{"formula": "monoclinic Hf3CN2", "sg": "#12", "case": "C2/m order with 39% unlike pairs", "xc": "r²SCAN", "calculated electronic band gap [eV]": 0.00}
{"formula": "hexagonal CsVI3", "sg": "#194", "case": "no spin", "xc": "r²SCAN", "calculated electronic band gap [eV]": 0.00}